Calculated properties

a-InGaZnO4, Zn atom (bonded to 4 O; 3.85 Å from the defect) at an O vacancy holding two H (charge 0; as two H on metals; the missing O was bonded to 2 In, 1 Ga and 1 Zn; nearest metals In at 2.1 Å, Zn at 2.2 Å, Ga at 2.3 Å, In at 2.6 Å and Zn at 3.0 Å)
functional: r²SCAN
remark: not checked against measurements; a learned potential made the glass; with the core hole its sign may differ
initial-state ΔBE(Zn 1s) vs. the Zn mean in the defect-free film: -0.17 eV
ΔE_B(Zn 1s, initial state) with respect to the same site in the defect-free cell: -0.28 eV

amorphous In-Zn oxide (In:Zn = 1:3), Zn atom (bonded to 4 O; 2.73 Å from the defect) at an O vacancy holding one H (charge +1; as H on metal; the missing O was bonded to 2 In and 2 Zn; nearest metals In at 2.1 Å, Zn at 2.2 Å, In at 2.5 Å, Zn at 2.7 Å and Zn at 2.7 Å)
functional: r²SCAN
remark: not checked against measurements; a learned potential made the glass; without the cell's charged background, about 0.2 eV higher per unit of positive charge; with the core hole its sign may differ
initial-state ΔBE(Zn 1s) vs. the Zn mean in the defect-free film: -0.11 eV
ΔE_B(Zn 1s, initial state) with respect to the same site in the defect-free cell: 0.15 eV

amorphous In-Ga-Zn oxide (In:Ga:Zn = 1:1:4), Zn atom (bonded to 5 O; to 4 O without the defect; 2.50 Å from the defect) at an O vacancy holding two H (charge +2; as one H on metal and a hydroxyl; the missing O was bonded to 4 Zn; nearest metals Zn at 2.0 Å, Zn at 2.3 Å, Zn at 2.3 Å, Zn at 2.3 Å and Zn at 3.5 Å)
functional: r²SCAN
remark: not checked against measurements; a learned potential made the glass; without the cell's charged background, about 0.2 eV higher per unit of positive charge; with the core hole its sign may differ
initial-state ΔBE(Zn 1s) vs. the Zn mean in the defect-free film: -0.33 eV
ΔE_B(Zn 1s, initial state) with respect to the same site in the defect-free cell: -0.12 eV

amorphous In-Ga-Zn oxide (In:Ga:Zn = 3:1:2), Zn atom (neighbours O at 1.87, 1.92, 2.02 and 2.05 Å; nearest metal In at 2.92 Å), defect-free, quenched sample 6
functional: r²SCAN
remark: not checked against measurements; a learned potential made the glass
initial-state ΔBE(Zn 1s) vs. the Zn mean in the defect-free film: 0.35 eV